DFT results

r²SCAN run on Y-doped wurtzite GaN with Y on 33.3% of cation sites, (0001) film with εxx = εyy = +1% in the film plane, one Ga32Y16N48 SQS supercell, all dipoles reversed together via the layered hexagonal structure finished: spontaneous polarization (half the charge switched along c) = 100.8 μC/cm²
r²SCAN run on polar orthorhombic (Pca21) HfO2, (001) film, +3% biaxial strain, homogeneous switching via the tetragonal phase (remark: not checked against measurements; the tetragonal structure is no minimum here, so the path may pass by others) finished: spontaneous polarization (half the charge switched along c) = 38.0 μC/cm²
r²SCAN run on Y-doped wurtzite Al0.75Sc0.25N with Y on 8.33% of cation sites, (0001) film with εxx = εyy = +1% in the film plane, one Al32Sc12Y4N48 SQS supercell, all dipoles reversed together via the layered hexagonal structure finished: spontaneous polarization (half the charge switched along c) = 103.0 μC/cm²
GGA-PBEsol run on Mg-doped wurtzite ZnO with Mg on 66.7% of cation sites, (0001) film with εxx = εyy = +1% in the film plane, one Mg32Zn16O48 SQS supercell, all dipoles reversed together via the layered hexagonal structure finished: spontaneous polarization (half the charge switched along c) = 73.0 μC/cm²